Compound  Space group  Theory  Birefringence  Refractive index
Al1 Be2 F7  P6₃/m  r2SCAN, of the electrons alone, at long wavelengths  0.006  1.319
Ba2 Br6 Sr1  I4/mmm  r2SCAN, of the electrons alone  0.003  1.768